r2SCAN run on Pb2Sn8Se5Te5 (Cm, #8) finished: shortest Se–neighbor distance in the first coordination shell = 2.785 Å, d_max from Se to its first coordination shell = 3.536 Å